Calculated properties

1. Ba2FePbO6 (Fm-3m, No. 225), P = 9 GPa: DFT-r2SCAN (remark: not the ground state) volume 13.1 Å³ per atom